δ′-NbN(10-10) surface, 10.3 Å thick / GGA-PBE / surface energy σ 2.2 J m⁻²
YSc3InN5(110) surface (I4mm), 6.9 Å thick / r2SCAN meta-GGA / surface energy σ 1.1 J m⁻²
NaSb(001) surface (P21/c), 5.5 Å thick / SevenNet-0 (machine-learned potential) / surface energy σ 0.1 J m⁻²
PdNiSi2(010) surface (Pmn21), 16.1 Å thick / GGA-PBE / surface energy σ 1.7 J m⁻²
reidite (ZrSiO4) (I41/a), (001)-oriented surface, 13.3 Å thick / SevenNet-0 (machine-learned potential) / surface energy σ 0.8 J m⁻²
NiAs-type PtSb(11-20) surface, 4.2 Å thick / GGA-PBE / surface energy σ 0.4 J m⁻²
HfSiTe(100) surface (P4/nmm), 7.3 Å thick / MACE-MPA-0 (machine-learned potential) / surface energy σ 1.4 J m⁻²
FeCoPt(100) surface (Imm2), 6.6 Å thick / EAM (force field) / surface energy σ 2.7 J m⁻²
w-BN(10-10) surface (P63mc), 6.6 Å thick / PW91 (remark: doubtful: it includes the strain energy of another functional's geometry) / surface energy σ 0.3 J m⁻²
Y2Hf2O7(010) surface (C2/m), 4.7 Å thick / DFT-LDA (remark: doubtful: it includes the strain energy of another functional's geometry) / surface energy σ 1.6 J m⁻²
Li2TaSbO6(11-20) surface (R-3), 7.8 Å thick / MACE-MPA-0 (machine-learned potential) / surface energy σ 1.2 J m⁻²
CuSn4(110) surface (Ccce), 11.1 Å thick / PET-OMat-S (machine-learned potential) / surface energy σ 0.4 J m⁻²
hexagonal close-packed Ir(0001) surface, 15.6 Å thick / CHGNet 0.3.0 (machine-learned potential) / surface energy σ 1.7 J m⁻²
LaIrGe3(100) surface (I4mm), 8.9 Å thick / r2SCAN meta-GGA / surface energy σ 1.1 J m⁻²
C40 TaSi2 (P6222), (0001) surface, 13.1 Å film / GGA-PBEsol / surface energy σ 2.6 J m⁻²
GaAl2(100) surface (C2/m), 14.0 Å thick / PET-OMAD-S (machine-learned potential) / surface energy σ 0.7 J m⁻²